{"formula": "MgZn2Cd3S2Se4", "sg": "Cm", "xc": "DFT-PBEsol", "volume [Å³/atom]": 24.7}
{"formula": "Y3Pt2Ni", "sg": "P2_1/m", "xc": "DFT-r2SCAN", "volume [Å³/atom]": 21.5}
{"formula": "Au2Cu3", "sg": "R-3m", "xc": "DFT-r2SCAN", "volume [Å³/atom]": 14.9}
{"formula": "Zr6GaBi2", "sg": "P-62m", "xc": "MS1", "volume [Å³/atom]": 22.6}
{"formula": "Zr4SeS7", "sg": "R3m", "xc": "DFT-PBEsol", "volume [Å³/atom]": 22.9}
{"formula": "Zr2RuPtGe2", "sg": "Pmc21", "xc": "PET-OMat-S (machine-learned potential)", "volume [Å³/atom]": 17.2}
{"formula": "AgAuSn", "sg": "F-43m", "xc": "SevenNet-l3i5 (machine-learned potential)", "volume [Å³/atom]": 23.1}
{"formula": "MgZrNi2Bi2", "sg": "I-42d", "xc": "DFT-r2SCAN", "volume [Å³/atom]": 20.0}
{"formula": "WRh3Al2", "sg": "P4/mmm", "xc": "DFT-r2SCAN", "volume [Å³/atom]": 13.6}
{"formula": "CuAgSiSe3", "sg": "P1", "xc": "DFT-PBEsol", "volume [Å³/atom]": 22.2}
{"formula": "Ru4Co5", "sg": "I4/mmm", "xc": "DFT-HSE06", "remark": "doubtful", "volume [Å³/atom]": 12.6}
{"formula": "Y2ScGa6", "sg": "P6/mmm", "xc": "DFT-PBEsol", "volume [Å³/atom]": 19.1}
{"formula": "La5GdPtMg2", "sg": "Amm2", "xc": "PET-OMat-S (machine-learned potential)", "volume [Å³/atom]": 31.9}
{"formula": "WPd12", "sg": "Im-3", "xc": "DFT-PBEsol", "volume [Å³/atom]": 15.1}
{"formula": "Hf2ZrRu3Ge2Si", "sg": "Amm2", "xc": "MACE-MPA-0 (machine-learned potential)", "volume [Å³/atom]": 16.2}
{"formula": "AlTiSiN", "sg": "P63mc", "xc": "DFT-r2SCAN", "volume [Å³/atom]": 12.0}
{"formula": "La3YSb4", "sg": "Cmmm", "xc": "PET-OMat-S (machine-learned potential)", "volume [Å³/atom]": 33.8}
{"formula": "ordered Nb3Mo0.5W0.5", "sg": "Cmmm", "xc": "SOGGA", "volume [Å³/atom]": 16.8}
{"formula": "KZnInCl6", "sg": "C2", "xc": "PET-MAD-S 1.6 (machine-learned potential)", "volume [Å³/atom]": 27.9}
{"formula": "TaW3Co6", "sg": "P1", "xc": "DFT-PBEsol", "volume [Å³/atom]": 12.4}
{"formula": "La4AgAuSi4", "sg": "Cm", "xc": "WC", "volume [Å³/atom]": 23.8}
{"formula": "ordered Cd0.5Hg0.5Se", "sg": "Cm", "xc": "DFT-PBEsol", "volume [Å³/atom]": 28.6}
{"formula": "ordered GaP0.5Sb0.25As0.25", "sg": "Pm", "xc": "DFT-PBEsol", "volume [Å³/atom]": 22.6}
{"formula": "PtSbTe", "sg": "P2_13", "xc": "PET-OMAD-S (machine-learned potential)", "volume [Å³/atom]": 23.4}
{"formula": "ordered Mg0.5Zn1.5VO4", "sg": "R-3m", "xc": "DFT-PBEsol", "volume [Å³/atom]": 10.5}
{"formula": "SrO3", "sg": "Aea2", "xc": "LAK", "volume [Å³/atom]": 14.5}
{"formula": "La2AsBr2", "sg": "P-3m1", "xc": "rev-vdW-DF2", "volume [Å³/atom]": 32.2}
{"formula": "Pt3Sn2", "sg": "Pnma", "xc": "DFT-PBEsol", "volume [Å³/atom]": 18.4}
{"formula": "ordered HfTa0.5Nb0.5N", "sg": "P4mm", "xc": "DFT-r2SCAN", "volume [Å³/atom]": 14.1}
{"formula": "Pb4At7I", "sg": "Cm", "xc": "rVV10", "volume [Å³/atom]": 44.9}
{"formula": "BaCuBSe3", "sg": "C2/m", "xc": "DFT-r2SCAN", "volume [Å³/atom]": 25.1}
{"formula": "Hf4AuGeN2", "sg": "P-6m2", "xc": "MACE-MPA-0 (machine-learned potential)", "volume [Å³/atom]": 15.6}